Simulation summary

Within RPBE on rescaled r2SCAN geometries, an unsupported 0.45-nm-thick nanosheet with (100) faces, made of cubic AlOs (space group Pm-3m) (3 atomic layers, Al-terminated on both sides, T = 300 K, transport along [010]) (remark: not checked against measurements; the relaxation wasn't fully converged) is found to have a ballistic conductance per unit width at E − E_F = -0.2 eV of 3.96 G₀/nm, a ballistic conductance per unit width at E − E_F = -0.1 eV of 4.06 G₀/nm, a ballistic conductance per unit width at E − E_F = +0.1 eV of 3.52 G₀/nm and a ballistic conductance per unit width at E − E_F = +0.2 eV of 3.66 G₀/nm.
A Tc-for-Zn substitution in wurtzite ZnO (net magnetization 2 μB (q = +3), 1 μB (q = +2)) was studied in HSE06 + one-dimensional multiphonon theory (remark: the spin is unsure; the repulsion is overstated; such values missed their lab check badly, and real capture can be far faster), where its direct nonradiative multiphonon hole capture cross section at T = 300 K, initial charge state +2 equals 2.3e-23 cm², its direct nonradiative multiphonon hole capture cross section at T = 450 K, initial charge state +2 equals 1.8e-22 cm², its C_p (300 K, direct multiphonon capture, defect charge q = +2 before capture) equals 2e-16 cm³/s and its local Arrhenius activation energy of the cross-section for capturing a hole at charge +2, near 300 K equals 0.14 eV.
The bismuth–vacancy pair (Bi_Ge–Va_Ge) in Ge (at the measured lattice, charge -2, spin 1/2, about Cs symmetry, nucleus: Ge with 3 Ge at 2.44 to 2.45 Å and 1 Bi at 2.73 Å, 4.62 Å from the atom with the most spin, mean of 2 alike) was studied in PBEsol on HSE06 geometries (remark: probably depends on the cell's size; sensitive to the k-mesh), where its Voronoi atomic spin population ρ equals 0.017 electrons.
The etch reaction PbF2(s) + TMEDA(g) → PbF2(TMEDA)(g) (TMEDA = tetramethylethylenediamine) of PbF₂ in its bulk form (space group Fm-3m) was studied in ωB97M-V//r2SCAN+rVV10 (remark: only r2SCAN+rVV10 has a lab check's verdict), where its total reaction energy per atom removed equals 1.11 eV.
Within one-shot HSE06 on r2SCAN+rVV10 orbitals and geometries, an unsupported 6-cation-layer ZrO₂ (001) slab cleaved from the monoclinic P21/c phase (after adsorption of 3 H₂O per 27 Å² on each of the two surfaces) (remark: not checked against measurements; sensitive to the arrangement of H; the k-mesh can miss a band edge) is found to have a mean ionization potential (IP) of the top and bottom surfaces of 6.96 eV and an average electron affinity (EA) of the top and bottom surfaces of 1.44 eV.
The recoil ejection of SiH2 from the surface of clean Si(100)-p(2×2) (buckled dimers) + 5.1 HBr/nm² (center-of-mass impulse on SiH₂ along the outward normal, with its Si atom 2.05 Å below the highest atom and 2 Si-Si bonds to the substrate, cell area 1.18 nm², T = 0 K) was studied in DFT-r2SCAN, where its mean length of its Si–Si bonds with the surface prior to the kick equals 2.34 Å, its mean Si-H bond length within the group before the kick equals 1.48 Å and its summed Bader atomic charges of the moiety before the momentum kick equals 0.17 e.
Within DD-RSH-CAM, an oxygen dopant on a phosphorus site (O_P) in cubic AlGa₃P₄ (space group P-43m) (ordered alloy) (remark: a charge may not be stable; this method missed its lab check) is found to have a (+/0) defect level above the top of the valence band of 1.52 eV, a (+/0) defect level below the bottom of the conduction band of 0.86 eV, a (0/-) defect level above the top of the valence band of 1.54 eV and a (0/-) defect level below the bottom of the conduction band of 0.84 eV.
Within DFT-HSE06, a scandium–tungsten defect pair (Sc_Hf–W_Hf) in m-HfO₂ (charge 0, spin 1/2, about C1 symmetry, nucleus: Sc with 7 O at 2.05 to 2.31 Å, part of the defect, 3.26 Å from the atom with the most spin) is found to have a Voronoi atomic spin population ρ of 0.002 electrons, a s contribution to the site's PAW-sphere spin magnetisation of 0.001 electrons, a l = 1 component of the spin population in the atom's PAW sphere of 0.001 electrons and a d contribution to the site's PAW-sphere spin magnetisation of 0.001 electrons.
Within optB88-vdW//rev-vdW-DF2, WF₆(a) → WF₅(a) + F(a) on Si-terminated t-WSi₂(112) predosed to a coverage of 7.2 H atoms/nm² (slab cell with a surface area of 1.24 nm²) (remark: the same calculation in rev-vdW-DF2 missed its lab check on clean surfaces' barriers; the layer rearranges into a higher form than its reference, and a lower one may exist; any barrier to entering the layer is left out; only an estimate, as no saddle converged) is found to have an E_TS − E(gas-phase reactant) of -0.32 eV.
Within HSE06 on r2SCAN geometries, an In atom (neighbours O at 2.11, 2.13, 2.21, 2.25, 2.28 and 2.28 Å; nearest metal In at 3.26 Å; 2.57 Å from the defect) at interstitial H (charge +1; as a hydroxyl; nearest metals Zn at 2.5 Å, In at 2.6 Å, In at 2.6 Å, Zn at 2.7 Å and In at 2.8 Å) in non-crystalline In-Zn oxide of metal composition In:Zn = 2:1 (remark: such values missed their lab check, which had only other elements; a learned potential made the glass) is found to have a ¹¹⁵In quadrupole coupling C_Q (eQV_zz/h) of 130 MHz and an EFG asymmetry parameter η of 0.34.
Within rev-vdW-DF2, ZrF₂ on Si-terminated ZrSi₂(021) (cell axes c < a < b) is found to have a smallest bond length between Zr of the adsorbate and Si of the surface of 2.60 Å, a minimum Zr(ads)-Zr(surf) bond distance of 3.22 Å, a smallest bond length between F of the adsorbate and Zr of the surface of 2.30 Å and a maximum Zr–F bond distance in the adsorbate of 2.03 Å.
Within DFT-r2SCAN, a Ga atom (neighbours O at 1.81, 1.83, 1.84 and 1.89 Å; nearest metal Ga at 3.01 Å; 4.98 Å from the defect) at an O vacancy holding one H (charge 0; as H on metal; the missing O was bonded to 2 Ga and 1 Zn; nearest metals Ga at 1.7 Å, Ga at 1.9 Å, Zn at 2.0 Å, Zn at 3.1 Å and Ga at 3.3 Å) in non-crystalline Ga-Zn oxide of metal composition Ga:Zn = 2:1 (remark: a learned potential made the glass; it may ionize in a larger cell; this form is never the stable one in HSE06) is found to have an atomic s spin population ρ_s in the PAW sphere of 0.009 electrons, a p contribution to the atom's net spin in its projector augmented-wave (PAW) sphere of 0.005 electrons and a l = 2 spin population in the atom's PAW augmentation sphere of 0.001 electrons.
the CoH(PF₃)₄/CoSi(100) adsorption system (Co/Si-terminated, 20.5 Co/nm² preadsorbed) (slab cell with a surface area of 1.56 nm²) was studied in r2SCAN+rVV10//rev-vdW-DF2 (remark: the same calculation in rev-vdW-DF2 missed its lab check on clean surfaces; the energy of spin polarization is rev-vdW-DF2's; it may split as it lands; the slab's lower magnetic state isn't used), where its binding energy to the surface (negative if bound) equals -1.32 eV.
Within RPBE on r2SCAN geometries, one impact of a neutral 25 eV Ar atom on amorphous SiO2 with 4.1 Si-CH3 per nm² (incident along the normal, on a line that passes 1.54 Å from O 3.2 Å below the top and 1.40 Å from O 5.8 Å below the top, slab at 0 K, at the moment of the greatest force on the projectile) (remark: not checked against measurements; one trajectory, not a mean; a learned potential made the glass) is found to have an E_pot relative to the resting slab plus the isolated projectile of 15.18 eV.
Within PBEsol on HSE06 geometries, a carbon–lanthanum defect pair (C_Al–La_Al) in corundum (Al₂O₃) (charge +2, spin 1/2, about C1 symmetry, nucleus: La with 11 O at 2.14 to 3.05 Å, part of the defect, 2.14 Å from the atom with the most spin) is found to have a Voronoi atomic spin population ρ of 0.053 electrons.
Within DFT-r2SCAN, an O atom (bonded to 1 In and 2 Ga; 3.58 Å from the defect) at an O vacancy holding one H (charge +1; as H on metal; the missing O was bonded to 1 In and 2 Ga; nearest metals Ga at 1.9 Å, Ga at 2.1 Å, In at 2.2 Å, Ga at 3.6 Å and Ga at 3.6 Å) in non-crystalline In-Ga oxide of metal composition In:Ga = 1:5 (remark: not checked against measurements; a learned potential made the glass; without the cell's charged background, about 0.2 eV higher per unit of positive charge; with the core hole its sign may differ) is found to have an initial-state oxygen 1s core-electron binding energy minus its mean value in the film without defects of -0.15 eV and an O 1s binding energy shift without final-state effects, relative to the same atom in the absence of the defect of 0.11 eV.
A nitrogen–vacancy defect pair (N_Se–Va_Se) in SeZn (charge +1, atom: Se with 4 Zn at 2.37 to 2.50 Å, 4.0 Å from the defect) was studied in PBEsol ΔSCF on r2SCAN geometries (remark: such values missed their lab check, which had only other elements), where its Se 3d core-electron binding energy shift (ΔCEBE) relative to the pristine lattice equals 0.49 eV.
Rh(CH2CHCH2)(CO)2 adsorbed on Rh(211) precovered with 11.2 H per nm² (1.07 nm² cell) was studied in rev-vdW-DF2 (remark: this method missed its lab check on clean surfaces; it binds differently on the clean surface), where its adsorption energy relative to that on the clean surface (positive = destabilized) equals 0.96 eV.
Within DFT-HSE06, a silicon–vacancy defect pair (Si_B–Va_B) in h-BN (space group P6₃/mmc) (at the measured lattice, charge -1, spin 1/2, about C1 symmetry, nucleus: B with 3 N at 1.40 to 1.47 Å, 1.4 Å from the atom with the most spin) is found to have a boron-11 quadrupole coupling constant (QCC) of 3.55 MHz, an EFG asymmetry parameter η of 0.32, a Voronoi atomic spin population ρ of -0.003 electrons, a s contribution to the site's PAW-sphere spin magnetisation of -0.002 electrons and a l = 1 component of the spin population in the atom's PAW sphere of -0.008 electrons.
Within HISS, a selenium dopant on an oxygen site (Se_O) in beta-Ga₂O₃ (space group C2/m) (O site, CN = 3 (Ga), d_avg = 1.91 Å, M = 1 μB (q = +3), 0 μB (q = +2)) (remark: one charge is never the lowest (negative U); such barriers missed their lab check, and real ones can be far lower) is found to have a classical e⁻ capture barrier (CCD curve crossing, q_initial = +3) of 1.36 eV and a Marcus barrier height for electron trapping at the defect with charge +3 of 1.70 eV.
Within BEEF-vdW on rev-vdW-DF2 geometries, an ordered monolayer of the phosphonic acid C12H27O3P (R-PO(OH)2 → RPO3H* + ½ H2, R = dodecyl) on pristine Al(111) (areal density 4.84 nm⁻², 1-molecule supercell) (remark: this kind of calculation missed its lab check; such changes were mostly too negative; a thicker slab binds a little more weakly) is found to have a work function change upon coating of -2.04 eV.
A lithium–hydrogen defect pair (Li_Mg–Hᵢ) in MgO (charge -1, spin 1/2, about C3v symmetry, nucleus: Mg with 6 O at 1.98 to 2.12 Å, 3.62 Å from the atom with the most spin, mean of 3 alike) was studied in DFT-HSE06 (remark: this charge is never the stable one; the isotropic part lacks core polarization), where its ²⁵Mg HFC principal component A_ii (smallest in magnitude) equals -2.35 MHz, its ²⁵Mg A-tensor eigenvalue ranked second by absolute value equals -2.41 MHz and its ²⁵Mg HFC principal component A_ii (largest in magnitude) equals -3.34 MHz.
Within harmonic transition-state theory on RPBE//rev-vdW-DF2, the reaction SiH2* → SiH* + H* on Pt(111) (remark: the saddle is mainly another motion than the bond's breaking) is found to have a lg(k_fwd/s⁻¹) at 200 °C of 12.3, a lg(k_fwd/s⁻¹) at 300 °C of 12.3, a lg(k_fwd/s⁻¹) at 400 °C of 12.4 and a log10(k_rev/s⁻¹) at 300 °C, per site at unit coverages of 5.9.
Within DFT (LDA), SrTiO₃ (perovskite, 8 f.u. cell, 2 Na in place of Sr, 2 Nb in place of Ti) (one special quasirandom structure, relaxed to σ = 0, space group Cm, pseudocubic a ≤ b ≤ c, single-domain, T = 0 K, constant strain) (remark: the same calculation in r2SCAN+rVV10 missed its lab check; a very soft mode makes the permittivity uncertain along one axis; functionals give different space groups; the cell is polar, so this may be a frozen ferroelectric's response; omits the quantum motion that keeps real SrTiO3 non-polar) is found to have an average total (electronic + ionic) dielectric constant of 166, a static κ along the a axis of 112, a static permittivity in the b direction of 192 and a total (ionic + electronic) dielectric constant in the c direction of 192.
An aluminum–fluorine defect pair (Al_Ga–Fᵢ) in monoclinic GaInO₄Zn (space group P2/m) (no cation disorder, net spin moment per supercell 1 μB in charge state 0 and 0 μB in charge state -1) was studied in DFT-HSE06 (remark: the carrier changes its orbital on the way; from an extrapolated curve; such barriers missed their lab check, and real ones can be far lower), where its classical h⁺ capture barrier (CCD curve crossing, q_initial = -1) equals 0.00 eV.
An N atom (bonded to 2 C and Si, and to In of the surface) of intact adsorbed SiMe3(NMe2) on clean In₀.₅Ga₀.₅As(110) (θ = 0.69 nm⁻²) was studied in r2SCAN on r2SCAN+rVV10 geometries (remark: the alloy is an ordered stand-in), where its Bader atomic charge q(N) in the electronic ground state equals -1.46 e, its Bader atomic charge q(N) in the core-hole final state, hole charge counted equals -1.31 e and its adsorbate's uptake of Bader electrons in response to core ionisation (overstates the charge transfer) equals 0.23.
The etch step *RuI + *I → RuI2(g) (the Ru is an adatom, and takes I from the terrace) on Ru(0001) with a terrace I coverage of 1.0 nm⁻² (1.01 nm² slab cell) was studied in rev-vdW-DF2//r2SCAN+rVV10 (remark: not checked against measurements; its electronic state is in doubt; the initial surface has a lower form; the open-shell product is less sure), where its E_rxn to the isolated products equals 6.27 eV.
A Zn atom (with a share of the trapped electrons; neighbours O at 1.93, 2.00 and 2.01 Å; nearest metal In at 2.52 Å; 1.86 Å from the defect) at an O vacancy (charge 0; the missing O was bonded to 3 In and 1 Zn; nearest metals In at 1.7 Å, Zn at 1.9 Å, In at 2.5 Å, In at 2.6 Å and In at 3.2 Å) in amorphous In-Ga-Zn-O (In:Ga:Zn = 2:1:3) was studied in DFT-r2SCAN (remark: not checked against measurements; a learned potential made the glass; includes a lasting rearrangement of the glass; with the core hole its sign may differ), where its initial-state zinc 1s core-electron binding energy minus its mean value in the film without defects equals 0.78 eV and its Zn 1s binding energy shift without final-state effects, relative to the same atom in the absence of the defect equals 0.63 eV.
Within DFT-r2SCAN, an O atom (bonded to 4 In; 2.66 Å from the defect) at an O vacancy holding two H (charge 0; as two H on metals; the missing O was bonded to 3 In; nearest metals In at 2.1 Å, In at 2.2 Å, In at 2.2 Å, In at 3.0 Å and In at 3.4 Å) in amorphous In-Ga-Zn-O (In:Ga:Zn = 4:1:1) (remark: such values missed their lab check; a learned potential made the glass) is found to have a nuclear quadrupole coupling constant C_Q of ¹⁷O of -1.77 MHz and an EFG asymmetry parameter η of 0.72.
Within DFT-r2SCAN, a single Sr impurity in hydrogenated a-SiC with 42% H (total cell charge 0, mean over cells of the lowest-energy site) (remark: this method missed its lab check; the glass is a bond-switching model) is found to have a distance between Sr and the closest atom of 2.50 Å.
ethyl thiol on an unpassivated niobium (110) surface (molecular adsorbate, areal density 0.81 nm⁻²) was studied in r2SCAN+rVV10 (remark: at best metastable, as a reacted form is lower in r2SCAN+rVV10), where its surface distortion energy equals 0.10 eV, its adsorbate strain energy (distortion/interaction analysis) equals 0.03 eV, its interaction energy of the strained adsorbate and surface in the distortion/interaction analysis equals -1.94 eV and its nonlocal correlation contribution to the adsorption energy (dispersion) equals -0.34 eV.
Within r2SCAN+rVV10//rev-vdW-DF2, the reaction Co(iPr-amd)2* → Co(CH3CH(CH3)NC(CH2)NCH(CH3)CH3)(iPr-amd)* + H* on Si-terminated CoSi2(111) precovered with 16.1 Si per nm² (1.49 nm² cell, iPr-amd: N,N'-diisopropylacetamidinate) (remark: the same calculation in rev-vdW-DF2 missed its lab check on clean surfaces' barriers; the clean surface was searched harder than the layer; may be bound too weakly, as this method favours another spin; it binds differently on the clean surface) is found to have a ΔΔE_TS (covered − clean, each vs. gas phase) of 1.75 eV.